crystal	symmetry	system	functional	remark	result
hexagonal ScAu3 intermetallic	P63/mmc	(0001) surface plane, slab thickness = 9.6 Å	r2SCAN meta-GGA	doubtful: it includes the strain energy of another functional's geometry	surface energy 1.21 J/m²
monoclinic tantalum niobium vanadium oxide (TaNbV2O10)	Pm	N replacing O (site 10 of 10), doped with 10% nitrogen	r2SCAN meta-GGA	-	total magnetization of the cell 1 μ_B; largest single-site spin moment (m_max) 0.614 μ_B
InGaNSb	P3m1	(11-20) surface, 7.8 Å film	vdW-DF-C09	-	conduction band minimum below the vacuum level 4.29 eV
ordered PtGe0.5Si0.5	-	(100) slab, ~8 Å thick ({110} of the parent tetragonal lattice), outermost Ge replaced by Sn	DFT-LDA	-	DOS near EF (about ±0.2 eV) 0.360 states/eV per atom
hexagonal Nb3CN2	P-6m2	(11-20) surface plane, slab thickness = 9.0 Å	SevenNet-l3i5 (machine-learned potential)	-	surface energy 2.53 J/m²
Ga3AlO6	Cm	Si substituting for Ga (site 3 of 3), 1 in 9	PBE+D3(BJ)	doubtful: it includes the strain energy of another functional's geometry	ΔE_sub -0.46 eV
trigonal Sc6Ga2BAl3N12	P31m	-	DFT (PBEsol)	-	alloy formation enthalpy from the P3m1 parent compounds Sc2GaAlN4 and Sc2BAlN4 -20.32 meV atom⁻¹
NbSiC2	P3m1	-	DFT (PBE)	-	softest optical mode frequency at q = 0 (negative if unstable) 147.2 cm-1
InTeI	-	2D sheet	DFT-LDA	-	VBM depth below vacuum 6.33 eV
monoclinic HfSTe	C2/m	2D sheet, 1-layer slab	PBE+D3(BJ)	-	cleavage energy 0.42 J/m²
Hg3Zn5S8	P3m1	Tl substituting for Hg (site 3 of 3), 1 in 9	DFT (PBE)	doubtful: the moment doesn't fit the electron count, so bands are partly filled on this k-mesh	total magnetization of the cell 0.879 μ_B; largest single-site spin moment (m_max) 0.170 μ_B
wurtzite LiCl	-	(11-20) surface plane, slab thickness = 9.8 Å	DFT (PBE)	-	mean distance to the closest neighbouring atom 2.335 angstrom; height difference between the highest and lowest nuclei in the film 7.968 angstrom; separation of the closest pair of atoms 2.290 angstrom
BiSbTeSe2	-	2D sheet	PW91	doubtful: it includes the strain energy of another functional's geometry	ΔE_mix vs. isostructural 2D BiSbTe3 and 2D BiSbSe3 19.70 meV atom⁻¹
Te6O11Br2	Cmcm	Al substituting for Te (3-fold site), 1 in 12	HSEsol	-	theoretical widest band gap in the vicinity of the Fermi level 3.200 eV; theoretical energy separation between the highest filled and lowest empty states 0.365 eV; total magnetization of the cell 1 μ_B; largest single-site spin moment (m_max) 0.111 μ_B
tetragonal AgCoAl intermetallic	I4mm	(100) surface plane, slab thickness = 8.7 Å	RPBE	-	E_vac − EF 3.92 eV
WTe2	-	I substituting for Te in a sheet, 1 in 24	SevenNet-l3i5 (machine-learned potential)	-	ΔE_sub 0.05 eV
AlGaAs2	P-4m2	(100) surface, 6.1 Å film	DFT-LDA	-	conduction band minimum below the vacuum level 4.98 eV
InSbTe3	R3m	-	PBE+D3(BJ)	doubtful	DOS near EF (about ±0.2 eV) 0.170 states/eV per atom
tetragonal scandium tantalum oxide (ScTaO4)	I-4m2	N replacing O (next to 1 Sc and 2 Ta), site fraction 1/20	DFT (PBE)	-	total magnetization of the cell 0.999 μ_B; largest single-site spin moment (m_max) 0.476 μ_B
SnPtS2Se2	P2/m	-	PBE0@PBE	-	theoretical Eg 1.32 eV
Mg3TeO6	R-3	-	MACE-MPA-0+D3(BJ) (machine-learned potential)	-	volume 11.1 A^3/atom
tetragonal ordered AlAs0.5P0.5	P-4m2	-	DFT (PBEsol)	-	theoretical Eg 1.11 eV
TaNbP2	Imm2	neutral Nb vacancy, 32-atom cell	DFT (PBEsol)	-	DOS near EF (about ±0.4 eV) 0.453 states/eV per atom
B1 ZrN	-	(001) surface plane, slab thickness = 6.8 Å	DFT (PBE)	doubtful: it includes the strain energy of another functional's geometry	surface energy 1.33 J/m²
cubic ordered Na0.75Li1.25O	P-43m	-	DFT (PBEsol)	-	mean electronic dielectric constant ε∞ 3.035; orientationally averaged refractive index in the long-wavelength limit 1.742; linear birefringence (e-ray index minus o-ray index) 0.000
AlIn	P4/mmm	-	SCAN	-	volume 20.9 A^3/atom
monoclinic Ti3TaNi2Al6 intermetallic	P2/m	(100) surface plane, slab thickness = 13.5 Å	DFT (PBEsol)	-	surface energy 1.81 J/m²
monoclinic tantalum niobium carbide (TaNb2C3)	P2/m	W replacing Ta, site fraction 1/4	DFT (PBEsol)	-	ΔE_sub 1.63 eV
orthorhombic zirconium ruthenium phosphide (ZrRuP)	Pnma	(001) surface plane, slab thickness = 3.6 Å	r2SCAN+rVV10	-	E_vac − EF 3.32 eV
ε-GaSe	-	Ge replacing Ga (site 1 of 2), site fraction 1/16	DFT-LDA	doubtful: the moment doesn't fit the electron count, so bands are partly filled on this k-mesh	total magnetization of the cell 0.578 μ_B; largest single-site spin moment (m_max) 0.068 μ_B
CaLaSn	P63/mmc	-	DFT (PBEsol)	-	DOS near EF (about ±0.4 eV) 0.748 states/eV per atom
trigonal BaSi2	P-3m1	(11-20) surface plane, slab thickness = 4.1 Å	DFT (PBEsol)	-	surface energy 0.77 J/m²